Simulation summary

Calculations on rhombohedral Ba3SrMg2Te2O12 (space group R3m) with derived from a search for surface states (r2SCAN) yield a share of the crystal's semilocal gap that the face keeps of 84 %.